Calculated properties

reactant complex of the gas-phase ligand exchange Sb(N(CH3)2)3 + Al(CH3)3 → Sb(N(CH3)2)2(CH3) + Al(N(CH3)2)(CH3)2, spin-zero state by ωB97X-D3(BJ) -> d(Sb–N) for the bond broken by the reaction 2.13 angstrom, Sb-N Mayer bond order (bond broken by the reaction) 0.67, d(Al–C) for the bond broken by the reaction 1.99 angstrom, Al-C Mayer bond order (bond broken by the reaction) 1.02, r(Sb–C) for the bond made in the reaction 3.52 angstrom, Mayer bond order of the Sb–C bond formed in the reaction 0.03
transition state of the gas-phase protolysis Sb(N(CH3)2)3 + N2H4 → Sb(N(CH3)2)2(NH2NH) + HN(CH3)2, on the singlet potential energy surface by ωB97X-D3(BJ) -> interatomic distance R(Sb-N) of the cleaving bond 2.18 angstrom, Sb–N Mayer BO (bond being broken) 0.64, interatomic distance R(H-N) of the cleaving bond 1.39 angstrom, H–N Mayer BO (bond being broken) 0.41, Sb-N distance (forming bond) 2.45 angstrom, Sb–N Mayer bond order (forming bond) 0.43